anatase (titania), V$_\text{O}$-H$_\text{i}$ associate, charge +1, atom: Ti with 6 O at 1.91 to 2.02 Å, 4.3 Å from the defect
functional: PBEsol ΔSCF on r2SCAN geometries
remark: such values missed their lab check, which had only other elements; the H fills the vacancy
Ti 2p XPS chemical shift relative to the defect-free host: 0.16 eV

m-HfO$_2$(010) with TiN(001) top and bottom electrodes, Ti atom (bonded to 5 N at 2.02 to 2.20 Å and 1 F at 2.17 Å; bonded to the added F; in the electrode's outer plane) at F on O's site (2.1 Å into the monoclinic HfO2(010) from the electrode's outer plane) in a stack
functional: PBEsol ΔSCF on r2SCAN geometries
remark: atoms' shifts narrowly missed their lab check; one small model of the interface; the stack has a lower, rebuilt form; includes a wider rearrangement of the stack; atoms move off their sites
Ti 2p chemical shift relative to the same atom in the absence of the defect: -0.09 eV
initial-state contribution to the Ti 2p core-level shift relative to the same atom without the defect: -0.08 eV
final-state contribution to the Ti 2p core-level shift relative to the same atom without the defect: -0.01 eV

monoclinic ZrO2(010) between TiN(001) electrodes with 5.5 more O per nm², Ti atom (bonded to 1 O at 1.85 Å and 5 N at 2.11 to 2.34 Å; 2.0 Å from the defect's centre; in the electrode's outer plane) at an O vacancy (2.0 Å into the monoclinic ZrO2(010) from the electrode's outer plane) in a stack
functional: LAK ΔSCF on r2SCAN geometries
remark: atoms' shifts narrowly missed their lab check; one small model of the interface; includes a wider rearrangement of the stack; atoms move off their sites; the defect has rebonded away from its first site
Ti 2p chemical shift relative to the same atom in the absence of the defect: -0.02 eV